Simulation summary

crystal & space group & system & theory & remark & net moment [μB per atom] & experimental value \\
\hline
spinel PbFe2O4 & - & - & v2-sregTM & not the ground state & 1.31 & - \\
manganese dioxide & Pnnm & - & r2SCAN+SOC & - & 0.00 & - \\
Fe2Pb2OS2F2 & I4/mmm & under 4 GPa & DFT-LDA & - & 0.87 & - \\
AlCoIrTa & R3m & (110) plane strained biaxially by -1% & DFT (PBEsol) & - & 0.00 & - \\
PdIrBaO6 & P312 & (0001) plane strained biaxially by -0.8% & DFT-LDA & - & 0.28 & - \\
MnFe2Al & Fm-3m & on the lattice of MnFe2Ga & LAK & - & 2.23 & unstrained MnFe2Al (L2_1, Fm-3m): saturation moment per atom 0.395 μB \\
Au2Ni4MnMgN2 & I4/mmm & (100) plane strained biaxially by -2% & vdW-DF-cx & not the ground state & 0.35 & - \\
Cr2InGaO8 & Imm2 & - & HSE06 hybrid DFT & - & 0.17 & - \\
CuMn & P4/mmm & - & DFT-LDA & - & 0.00 & - \\
FeMn3Hf2 & R-3m & under uniaxial strain of +2% in the [0001] direction, other dimensions fixed & OFR2 & - & 0.60 & - \\
MnCuCaGe2 & I-4m2 & - & HSE06 hybrid DFT & - & 0.83 & - \\
MnNi5 & P-6m2 & - & OFR2 & - & 0.78 & - \\
SnMn3As & P-4m2 & - & LDA+SOC & - & 0.00 & - \\
Sr2Fe2OS2Cl2 & I4/mmm & +1% uniaxial strain along [001] & r2SCAN meta-GGA & - & 0.89 & - \\
InFe3 & Pm-3m & - & r2SCAN meta-GGA & - & 1.92 & - \\
Pb3Fe2Mn & Cmmm & - & r2SCAN meta-GGA & - & 1.49 & - \\
Al2RuCo3 & P4mm & - & BEEF-vdW & - & 0.81 & - \\
CuCl3 & C2/m & - & rVV10 & not the ground state & 0.50 & - \\
NiPt & P4/mmm & on the lattice of RuPt & r2SCAN+SOC & - & 0.64 & unstrained NiPt (disordered, Fm-3m): saturation moment per atom 0.25 μB (disordered, vibrating sample magnetometer) \\
Mn3SnGe2 & P6/mmm & - & rSCAN & - & 1.10 & - \\
HfZrMn4 & F-43m & - & DFT-LDA & - & 0.37 & - \\
FeSc5Se6 & P-31m & - & HSE06 hybrid DFT & not the ground state & 0.19 & - \\
Ni7Ge & Fm-3m & - & DFT (PBEsol) & - & 0.32 & - \\
VNbFeO6 & P1 & - & BEEF-vdW & - & 0.44 & - \\
TiMoZrTe6 & R3 & - & r2SCAN+rVV10 & - & 0.23 & - \\
Mn2CdNAs & Cmcm & - & WC & - & 0.00 & - \\
AlCo3 & Fm-3m & - & DFT-LDA & - & 0.93 & - \\
Fe7Al2 & P-3m1 & - & r2SCAN+rVV10 & - & 1.90 & - \\
AlCoMn2 & F-43m & [110], [001] shear strain component = +3% & TASK & doubtful: the run may have ended in a false, metastable or unconverged electronic or spin state & 2.05 & unstrained AlCoMn2 (inverse Heusler, F-43m): saturation moment per atom 0.5 μB \\
ZnFeZr2 & P4/mmm & - & r2SCAN meta-GGA & - & 0.11 & - \\
InEr2La & P4/mmm & - & DFT (PBEsol) & - & 1.24 & - \\
MoTeS4 & P2/m & (100) plane strained biaxially by +3% & HSEsol & - & 0.33 & - \\